Calculated properties

diffusion of the pair of substitutional Sb and a vacancy on Si sites along the coincidence interface of tetragonal MoSi2(110) with Ti-terminated TiN(111), matched at 4:9 surface cells, rotated by 0.1°, TiN strained by 0.9% and 0.6% | r2SCAN meta-GGA (remark: this method missed its lab check; an idealized interface) | energy change on moving the defect from bulk MoSi2 to the boundary (negative if energetically favourable): -1.31 eV